DFT results

m-hafnium oxide, fluorine interstitial complexed with titanium incorporated on the hafnium sublattice, charge -2, spin 1/2, about C1 symmetry, nucleus: Hf with 7 O at 2.02 to 2.27 Å, 3.34 Å from the atom with the most spin by HSE06 (remark: hardly checked against measurements for such a metal; the isotropic part lacks core polarization) → isotropic component of the ¹⁷⁷Hf hyperfine tensor 4.23 MHz, ¹⁷⁷Hf dipolar HFC A_dip (A∥ = A_iso + 2A_dip) -0.14 MHz